Calculations on an In atom (with a share of the trapped electrons; neighbours O at 2.12, 2.15 and 2.16 Å; nearest metal In at 2.87 Å; 1.53 Å from the defect) at an O vacancy (charge 0; the missing O was bonded to 3 In; nearest metals In at 1.5 Å, In at 1.9 Å, In at 2.6 Å, In at 3.0 Å and In at 3.5 Å) in amorphous In-Ga-Zn oxide (In:Ga:Zn = 10:1:1) with r2SCAN ΔSCF (remark: not checked against measurements; a learned potential made the glass) yield a core-level In 3d binding-energy shift (relative to its element's mean in the defect-free film) of 0.18 eV. Calculations on the reaction BH3* + F* → BH2* + HF* on Ru(0001) with optB88-vdW//rev-vdW-DF2 (remark: the same calculation in rev-vdW-DF2 missed its lab check) yield an activation barrier from the separately adsorbed reactants of 1.13 eV. Calculations on SiCl4 adsorbed on bare tetragonal W2N(001), of the β-Mo2N type (coverage 0.68 per nm², intact) with r2SCAN+rVV10 (remark: the surface is metastable, as it has a lower form; at best metastable, as a reacted form is lower in r2SCAN+rVV10; a bond of the surface opens) yield a shortest bond from adsorbate Cl to surface W of 2.49 Å, a shortest bond from adsorbate Si to surface N of 1.70 Å and a largest change in Si-Cl bond length on adsorption of 0.299 Å. Calculations on substitutional sodium on the aluminum site in cubic AlSb [#216] with DFT-HSE06 (remark: this charge state isn't settled) yield a distance from the Na atom to its nearest neighbour, Sb (charge +1) of 2.99 Å and a displacement of the Na atom from the lattice site (charge +1) of 1.04 Å. Calculations on CO2 on chlorinated m-HfO2(-111) with 2.3 on-top and 6.9 bridge-bonded Cl per nm² (coverage 0.76 per nm², intact) with HSE06-D3//r2SCAN+rVV10 (remark: not checked against measurements) yield an adsorption energy (negative if bound) of -0.24 eV. Calculations on an O atom (neighbours Ga at 1.89 Å (which has 4 O), Ga at 2.09 Å (5 O), In at 2.16 Å (6 O), In at 2.21 Å (5 O)) in indium gallium oxide (amorphous, 1 In per 1 Ga) (defect-free, quenched sample 3, 1 eV broadening, energy scale calibrated to ZnO's measured peak) with LAK with a full core hole on r2SCAN geometries (remark: such values missed their lab check; a learned potential made the glass) yield an onset of the O K-edge absorption (where the cross-section reaches 0.25 Mb) of 532.27 eV, a centroid of the O K-edge absorption (over 528 to 548 eV) of 538.74 eV, a peak energy of the O K-edge absorption (1st of 4 peaks) of 534.5 eV, a peak energy of the O K-edge absorption (2nd of 4 peaks) of 537.3 eV, a peak energy of the O K-edge absorption (3rd of 4 peaks) of 539.9 eV and a peak energy of the O K-edge absorption (4th of 4 peaks) of 545.1 eV. Calculations on one hafnium atom on an unsupported 1H-phase NbS2 monolayer with one sulfur vacancy on the upper side (where it lands from above) with rev-vdW-DF2 yield a Bader charge of Hf of 1.13 e, a Hirshfeld moment of Hf of 0.00 μB, a net spin moment of 0 μB, a shortest Hf-S distance of 2.40 Å and a shortest Hf-Nb distance of 2.82 Å. With optB88-vdW//rev-vdW-DF2, we obtain for the reaction cyclo[C(CCH3)CCHCHCH]* → cyclo[C(CCH2)CCHCHCH]* + H* on Si-terminated NiSi2(111) (remark: the same calculation in rev-vdW-DF2 missed its lab check) an activation barrier from the adsorbed reactant of 1.21 eV. Calculations on a Ga atom (bonded to 4 O; 3.89 Å from the defect) at an O vacancy (charge +2; the missing O was bonded to 1 Ga and 3 Zn; nearest metals Zn at 2.2 Å, Ga at 2.5 Å, Zn at 2.6 Å, Zn at 2.7 Å and Zn at 3.4 Å) in amorphous In-Ga-Zn-O (In:Ga:Zn = 1:3:6) with DFT-r2SCAN (remark: such values missed their lab check; a learned potential made the glass) yield a quadrupole coupling C_Q of ⁷¹Ga of 16.3 MHz and a field-gradient asymmetry η of 0.29. With DFT-HSE06, we obtain for an O vacancy with 2 N in place of 2 O beside it near the interface of amorphous Al2O3 on amorphous InGaZnO4 (0.7 Å into the amorphous InGaZnO4 from interface 2) (remark: one site in one model; a metastable level; the glass itself may hold the carrier; includes a wider rearrangement of the stack; an unsure charge correction; this method missed its lab check) a transition level above valence band of amorphous InGaZnO4 (+4/+3) of 2.24 eV. Calculations on the gas-phase dissociation MoBr2(CO)2 → MoBr(CO)2 + Br with PBE0-D3(BJ)//ωB97X-D3(BJ) (remark: not checked against measurements; a ground state's spin is unsure) yield a bond dissociation energy at 0 K of 3.48 eV. Calculations on tricarbonyl(1,3-cyclohexadiene)ruthenium adsorbed on bare α-MoO3(010) (coverage 0.77 per nm², intact) with r2SCAN+rVV10 (remark: the gap nearly closes, so it's sensitive to the cell and method) yield a net Bader charge on the adsorbate of 0.19 e and a vacuum level shift on adsorption of -0.78 eV. With optB88-vdW//rev-vdW-DF2, we obtain for SiBr2I2 on Si-terminated tetragonal WSi2(112) (remark: the same calculation in rev-vdW-DF2 missed its lab check; an adsorbate has partly split; a pose with a barely broken bond is lower; some starts fell apart, so it may be short-lived) an adsorption energy (negative if bound) of -1.36 eV and a formation energy (against HBr(g), SiH4(g), HI(g) and H2(g)) of -4.26 eV. With RPBE//r2SCAN+rVV10, we obtain for the etch step H(g) → H (on its neighbour Si), with the surface's Ge-Si parted (the first reaction of H• near the Ge-Si back bond of (*Si)2GeF2; once the site has reacted with 1 F2) on 2×1-reconstructed Si0.5Ge0.5(100) surface, one F per dimer atom (at a site where one Si atom starts bonded to Si at 2.35, Ge at 2.39, Ge at 2.39, Ge at 2.40 Å, 1.22 nm² cell) (remark: not checked against measurements; its electronic state is in doubt; one random arrangement of the alloy) a reaction energy (from the separated reactants to the product) of -0.95 eV. With r2SCAN+rVV10, we obtain for the reaction MoF6 → MoF5* + F* on Al2O3 (amorphous, 7.2 surface F per nm²) (1.11 nm² cell) (remark: one patch of a glass that a learned potential made; the slab has a lower form) a Mo-O distance at the transition state (a bond that the reaction forms) of 1.82 Å, a F-Al distance at the transition state (a bond that the reaction forms) of 1.68 Å, a Mo-F distance at the transition state (a bond that the reaction breaks) of 2.74 Å, a lower bound on the transition state's imaginary frequency of 76 cm-1 and a zero-point correction to the transition-state energy (relative to the separated reactants) of 0.02 eV. With DFT-PBEsol, we obtain for randomly placed interstitial C atoms in cubic W [#229] (3.0 per 100 lattice sites) a density of states at the Fermi level of 0.50 states/(eV atom). Calculations on the gas-phase ion-pair formation e⁻ + PH2(OH) → PH(OH)⁺ + H⁻ + e⁻ with B2GP-PLYP-D3(BJ)//ωB97X-D3(BJ) (remark: not checked against measurements) yield a thermochemical threshold energy at 0 K of 10.95 eV. With DFT-r2SCAN, we obtain for a Zn atom (bonded to 4 O; to 5 O without the defect; 2.58 Å from the defect) at interstitial H (charge -1; as a hydroxyl; nearest metals Zn at 2.6 Å, Ga at 2.7 Å, In at 2.7 Å, Zn at 2.8 Å and Ga at 2.8 Å) in a-InGaZnO4 (remark: such values missed their lab check; a learned potential made the glass; metals trap two of the electrons, and in HSE06 such forms are almost never as stable as charge +1) a quadrupole coupling C_Q of ⁶⁷Zn of 22.8 MHz and a field-gradient asymmetry η of 0.32. Calculations on the etch step (*Si)2(*SiH)Si(OH) + HF(g) → (*Si)(*SiH)SiF(OH) + *SiH (HF breaking the Si-Si back bond) on Si(100)-(2×1) with one OH and one H on each dimer, all OH on the same side of the dimer row (1.18 nm² cell) with RPBE//r2SCAN+rVV10 (remark: r2SCAN+rVV10 missed its lab check on barriers) yield an activation barrier (from the adsorbed state) of 1.92 eV, a transition-state energy (relative to the separated reactants) of 1.54 eV and a reverse barrier of 1.84 eV. With HSE06-D3//r2SCAN+rVV10, we obtain for Si(OEt)4 adsorbed on bare anatase TiO2(101) (coverage 0.52 per nm², intact) (remark: not checked against measurements; at best metastable, as a reacted form is lower in r2SCAN+rVV10) an adsorption energy (negative if bound) of -1.89 eV. With r2SCAN+rVV10//rev-vdW-DF2, we obtain for Al-terminated θ-CuAl2(001) with an adlayer of H atoms (1.46 nm² cell) (remark: not checked against measurements) a mean formation energy per adsorbate (0.7 per nm², against H2(g)) of -0.07 eV, a mean formation energy per adsorbate (2.7 per nm², against H2(g)) of -0.17 eV, a mean formation energy per adsorbate (5.5 per nm², against H2(g)) of -0.18 eV, a mean formation energy per adsorbate (8.2 per nm², against H2(g)) of -0.18 eV, a mean formation energy per adsorbate (10.9 per nm², against H2(g)) of -0.16 eV and a mean formation energy per adsorbate (19.2 per nm², against H2(g)) of -0.07 eV. Calculations on a Cl atom (bonded to Sb, and to Cu of the surface; one of 2 alike) of intact adsorbed SbCl3 on clean Cu(111) surface (coverage 1.14 per nm²) with PBEsol ΔSCF on r2SCAN+rVV10 geometries (remark: its lab check passed, but had no case like this; at best metastable, as a reacted form is lower) yield a core-level Cl 2p3/2 binding energy (from the Fermi level, calibrated to one measured line) of 198.50 eV. With r2SCAN on HSE06 geometries, we obtain for a pair made of a missing oxygen atom and a missing oxygen atom in hafnon (HfSiO4) (charge -3, spin 1/2, about C1 symmetry, nucleus: O with 1 Si at 1.62 Å and 2 Hf at 2.09 to 2.26 Å, 2.26 Å from the atom with the most spin) a quadrupole coupling eQVzz/h of ¹⁷O of -3.02 MHz and a net spin on the atom (in its Voronoi cell) of 0.046 electrons. With rev-vdW-DF2, we obtain for CH2CHCHCH adsorbed on Mo(110) a shortest bond from adsorbate C to surface Mo of 2.19 Å, a shortest bond from adsorbate H to surface Mo of 2.06 Å, a longest C-H bond length within the adsorbate of 1.15 Å and a longest C-C bond length within the adsorbate of 1.51 Å. Calculations on substitutional antimony on the silicon site in alpha-quartz SiO2 [#154] (in its lowest form at each charge) with DD-r2SCAN (remark: not checked against measurements) yield a lowest principal value of the elastic dipole (positive if it expands the crystal) (charge -1, Fermi level at the valence band top) of 0.3 eV, a middle principal value of the elastic dipole (positive if it expands the crystal) (charge -1, Fermi level at the valence band top) of 2.1 eV and a highest principal value of the elastic dipole (positive if it expands the crystal) (charge -1, Fermi level at the valence band top) of 19.7 eV. Calculations on H interstitial in an amorphous In-Zn mixed oxide (In:Zn = 1:5 by moles of metal) (mean over samples) with DD-PBE0 (remark: a learned potential made the glass; the activation energy is too high, to judge by measurements) yield a long-range migration barrier from the deepest site (charge +1) of 1.22 eV. With r2SCAN+rVV10, we obtain for the etch step (*N)2(*NH)SiF + HF(g) + H2O(g) → (*N)(*NH)SiF2 + *NH + H2O(g) (HF breaking the Si-N back bond (to *N), with H2O as the proton's relay) on amorphous Si3N4 surface terminated with 4.3 NH2 and 4.3 NH per nm² (at the Si that starts bonded to F at 1.61, N at 1.70, N at 1.78 and N at 1.82 Å, whose 1.78 Å bond breaks, 1.16 nm² cell) (remark: this method missed its lab check on barriers; a lower path may exist; its edge-sharing tetrahedra may be unusually reactive; one patch of a glass that a learned potential made; one site of one small amorphous model; the surface is metastable, as it has a lower form) an activation barrier (from the adsorbed state) of 1.47 eV, a transition-state energy (relative to the separated reactants) of 0.05 eV and a reverse barrier (from the adsorbed products) of 1.91 eV. With r2SCAN+rVV10, we obtain for polar orthorhombic (Pca21) Hf0.5Zr0.5O2 with La on 6.25% of the cation sites and compensating vacancies on 1.56% of the O sites ((111) film at +3% biaxial strain, one quasi-random Hf15Zr15La2O63 cell) a mean Bader charge of La of 2.15 e, a mean Bader charge of Hf of 2.73 e, a mean Bader charge of Zr of 2.68 e and a mean Bader charge of O of -1.36 e. Calculations on antisite disorder in hexagonal IrAl3 [#194] (long-range order parameter 0.00, where 1 is ordered and 0 random) with DFT-PBEsol (remark: the perfect host distorts too; the lattice partly rebuilt itself on relaxing; a cell changed shape, which a film might not allow; not fully relaxed) yield a shortest distance from Ir to the nearest Ir of 2.67 Å, a shortest distance from Ir to the nearest Al of 2.36 Å and a shortest distance from Al to the nearest Al of 2.50 Å. Calculations on wurtzite-structure GaN with 16.7% of its cation sites occupied by Gd ((0001) film at -1% biaxial strain, one quasi-random Ga40Gd8N48 cell, uniform polarization reversal through the layered hexagonal structure) with DFT-r2SCAN (remark: not checked against measurements) yield a switching barrier of 487.3 meV per formula unit and an energy of the reversed state relative to the start, with the dopants left in place of 5.2 meV per formula unit. With unimolecular rate theory on ωB97M-V//PBE0-D3(BJ), we obtain for gaseous CH4 (10 Pa in 100 Pa of N2) (remark: this method missed its lab check on main-group rates) a log10 of an upper bound on the total one-step unimolecular decomposition rate in s⁻¹ (100 °C) of -48.0, a log10 of an upper bound on the total one-step unimolecular decomposition rate in s⁻¹ (200 °C) of -35.2, a log10 of an upper bound on the total one-step unimolecular decomposition rate in s⁻¹ (300 °C) of -26.8 and a log10 of an upper bound on the total one-step unimolecular decomposition rate in s⁻¹ (400 °C) of -21.0. With PBE0-D3(BJ)//ωB97X-D3(BJ), we obtain for the gas-phase ion-pair formation e⁻ + GeH2(iBu) → GeH(iBu)⁺ + H⁻ + e⁻ (remark: not checked against measurements) a thermochemical threshold energy at 0 K of 9.53 eV.